r2SCAN+rVV10 run on Tl4OTe (No. 11) finished: CIELAB lightness = 71, a* coordinate in CIELAB color space = -3, b* (CIELAB color) = -1, C* (CIELAB color) = 3
r2SCAN run on Ca2YHfAs4 (No. 10) finished: CIELAB lightness = 67, a* coordinate in CIELAB color space = -4, b* (CIELAB color) = 8, C* (CIELAB color) = 9
r2SCAN run on BaAu3In4 (No. 123) finished: CIELAB lightness = 85, a* coordinate in CIELAB color space = 2, b* (CIELAB color) = 5, C* (CIELAB color) = 5
r2SCAN run on Ni2Cu7Zn3 (No. 139) finished: CIELAB lightness = 85, a* coordinate in CIELAB color space = 0.00, b* (CIELAB color) = 6, C* (CIELAB color) = 6
r2SCAN run on TiCoAl2 (Cmcm) finished: CIELAB lightness = 75, a* coordinate in CIELAB color space = 3, b* (CIELAB color) = -1, C* (CIELAB color) = 3
r2SCAN run on Cu5AuZn4 (No. 123) finished: CIELAB lightness = 91, a* coordinate in CIELAB color space = 1, b* (CIELAB color) = 28, C* (CIELAB color) = 28
r2SCAN run on Lu2Os2Si2C (No. 12) finished: CIELAB lightness = 71, a* coordinate in CIELAB color space = 4, b* (CIELAB color) = -2, C* (CIELAB color) = 4
r2SCAN run on DyZn3 (No. 62) finished: CIELAB lightness = 79, a* coordinate in CIELAB color space = 1, b* (CIELAB color) = 0.00, C* (CIELAB color) = 1
r2SCAN run on L21 SmCu2In finished: CIELAB lightness = 77, a* coordinate in CIELAB color space = -6, b* (CIELAB color) = 6, C* (CIELAB color) = 9
r2SCAN+rVV10 run on TlCuAsSe3 (No. 11) finished: CIELAB lightness = 73, a* coordinate in CIELAB color space = -2, b* (CIELAB color) = -4, C* (CIELAB color) = 5
r2SCAN run on CrNi4Cu (P4/mmm) finished: CIELAB lightness = 83, a* coordinate in CIELAB color space = 2, b* (CIELAB color) = 0.00, C* (CIELAB color) = 2
r2SCAN run on Mg5Ni6Si (No. 71) finished: CIELAB lightness = 76, a* coordinate in CIELAB color space = 5, b* (CIELAB color) = 3, C* (CIELAB color) = 6